Simulation summary

monoclinic zirconium dioxide (P2₁/c, no. 14) | r2SCAN+rVV10 | static relative permittivity 19.8; vs experimental value: static permittivity = 25 (monoclinic)
Mg4As2Se (R-3m) | r2SCAN+rVV10 | static relative permittivity 23.1
chalcopyrite silver aluminium sulfide | r2SCAN | static relative permittivity 7.6
rhombohedral yttrium scandate (YScO₃) (R3c, no. 161) | r2SCAN | static relative permittivity 17.5; vs experimental value: YScO3 (amorphous): static permittivity = 17 (film)
alpha-titanium nitride bromide (Pmmn, no. 59) | r2SCAN+rVV10 | static relative permittivity 37.0
triclinic O11 Sc8 (P-1, no. 2) | r2SCAN | static relative permittivity 17.5
tetragonal Ag1 Cl5 K4 (I4, no. 79) | r2SCAN+rVV10 | static relative permittivity 5.8
trigonal Ag3 K1 S2 (P-3m1, no. 164) | r2SCAN | static relative permittivity 8.9
rhombohedral cesium germanium triiodide | r2SCAN+rVV10 | static relative permittivity 17.0
hexagonal Ba1 Li1 P1 (P-6m2, no. 187) | r2SCAN | static relative permittivity 21.3
dolomite-type barium titanium borate | r2SCAN | static relative permittivity 16.7; vs experimental value: static permittivity = 11.5 (ceramic, microwave frequency)
tetragonal lithium zinc arsenide (LiZnAs) (P4/nmm, no. 129) | r2SCAN | static relative permittivity 24.7; vs experimental value: LiZnAs (zincblende, F-43m): static permittivity = 10
orthorhombic I2 O3 Pb4 (C222, no. 21) | r2SCAN+rVV10 | static relative permittivity 32.9
monoclinic F7 Ge1 Lu1 (P2₁, no. 4) | r2SCAN | static relative permittivity 6.5
trigonal Ag1 Lu1 Te2 (P3m1, no. 156) | r2SCAN | static relative permittivity 15.4
monoclinic Bi1 F6 Sb1 (Pm, no. 6) | r2SCAN | static relative permittivity 18.4
tetragonal lithium hexafluorozirconate (Li₂ZrF₆) (P4₂/mnm, no. 136) | r2SCAN | static relative permittivity 8.7
trigonal potassium yttrium carbonate (KY(CO₃)₂) (P312, no. 149) | r2SCAN | static relative permittivity 6.4
rhombohedral O6 W1 Zn3 (R3, no. 146) | HSE06 | static relative permittivity 27.2
triclinic Na4 O5 Te1 (P-1, no. 2) | r2SCAN | static relative permittivity 12.4
tetragonal La1 Li1 Se2 (I4₁/amd, no. 141) | r2SCAN+rVV10 | static relative permittivity 36.7
triclinic Al3 O6 Sc1 (P1, no. 1) | r2SCAN | static relative permittivity 5.9
Cs3BiBr6 (P42/m) | r2SCAN+rVV10 | static relative permittivity 8.3
rhombohedral B2 K1 Na1 O4 (R3, no. 146) | r2SCAN | static relative permittivity 6.9